{"compound": "TlSbSe2", "space_group": "R3m", "method": "DFT-r2SCAN", "density [g/cm³]": 6.89, "energy above competing phases [meV/atom]": 15, "cohesive energy [eV/atom]": 2.80}
{"compound": "Zr3O", "space_group": "R-3c", "method": "DFT-r2SCAN", "density [g/cm³]": 6.68, "energy above competing phases [meV/atom]": -21, "cohesive energy [eV/atom]": 6.50, "states at Fermi level [per eV per atom]": 0.34}
{"compound": "orthorhombic perovskite strontium zirconate", "space_group": "Pnma", "method": "DFT-r2SCAN", "density [g/cm³]": 5.43, "cohesive energy [eV/atom]": 6.79, "expt.": "density = 5.48 g/cm³"}
{"compound": "CrTc2O8", "space_group": "C2/m", "method": "r2SCAN+rVV10", "density [g/cm³]": 4.23, "cohesive energy [eV/atom]": 5.28, "states at Fermi level [per eV per atom]": 0.224}
{"compound": "Na2FeSe2", "space_group": "Ibam", "method": "r2SCAN+rVV10", "density [g/cm³]": 3.82, "cohesive energy [eV/atom]": 3.47}
{"compound": "cyanogen chloride", "space_group": "P-3m1", "method": "r2SCAN+D4", "density [g/cm³]": 1.27}
{"compound": "rubidium tetrabromopalladate", "space_group": "P4/mmm", "method": "r2SCAN+rVV10", "density [g/cm³]": 3.94, "energy above competing phases [meV/atom]": -3, "cohesive energy [eV/atom]": 3.05}
{"compound": "CsCu3O2", "space_group": "P-3m1", "method": "DFT-PBE", "density [g/cm³]": 4.38, "energy above competing phases [meV/atom]": -36, "cohesive energy [eV/atom]": 3.66}
{"compound": "MgTi2S4", "space_group": "R3m", "method": "r2SCAN+rVV10", "density [g/cm³]": 3.01, "energy above competing phases [meV/atom]": 83, "cohesive energy [eV/atom]": 5.02, "states at Fermi level [per eV per atom]": 0.29}
{"compound": "Pt3Au2Ga6Al4", "space_group": "I4/mmm", "method": "DFT-r2SCAN", "density [g/cm³]": 9.35, "energy above competing phases [meV/atom]": 4, "cohesive energy [eV/atom]": 4.30, "states at Fermi level [per eV per atom]": 0.34}
{"compound": "Li3Pt2Sb2", "space_group": "P-4m2", "system": "no spin", "method": "DFT-r2SCAN", "density [g/cm³]": 9.00, "cohesive energy [eV/atom]": 3.74, "states at Fermi level [per eV per atom]": 0.40}
{"compound": "RbCrCl3", "space_group": "P4/mbm", "method": "r2SCAN+U+rVV10", "density [g/cm³]": 3.26}
{"compound": "U3Pt3Ga8", "space_group": "C2/m", "method": "DFT-r2SCAN", "density [g/cm³]": 11.92, "energy above competing phases [meV/atom]": 34, "cohesive energy [eV/atom]": 4.65, "states at Fermi level [per eV per atom]": 0.42}
{"compound": "Li2NiCoO4", "space_group": "C2/m", "method": "r2SCAN+U", "density [g/cm³]": 4.99, "energy above competing phases [meV/atom]": 48}
{"compound": "K2AuAlAs2", "space_group": "P42/m", "method": "DFT-r2SCAN", "density [g/cm³]": 4.41, "energy above competing phases [meV/atom]": -1, "cohesive energy [eV/atom]": 3.06}
{"compound": "Mn3Pt2", "space_group": "I4/mmm", "method": "DFT-PBE", "density [g/cm³]": 12.93, "energy above competing phases [meV/atom]": 91, "cohesive energy [eV/atom]": 4.84, "states at Fermi level [per eV per atom]": 0.89}